Simulation summary

Formula & System & Functional & Remark & E_B(P 2p3/2) (adsorbate-free surface E_vac = 0, calibrated to one experimental line) [eV] & P 2p3/2 relative binding energy (substrate line set to zero) [eV] & Initial-state contribution to the P 2p3/2 core-level shift relative to the substrate peak [eV] & Core-hole screening contribution to the P 2p3/2 BE shift relative to the substrate signal [eV] \\
\hline
bare InP(110) & surface P atom (bonded to 3 In, and to Si of the adsorbate; 0.4 Å below the adsorbate-free surface's top heavy atom) beside reacted SiCl4 (split into Cl3Si (on P) and Cl (on In)), coverage 0.68 per nm² & r²SCAN ΔSCF on r²SCAN+rVV10 geometries & its lab check passed, but had no case like this; other products may be lower & 134.08 & 0.75 & 0.40 & 0.35 \\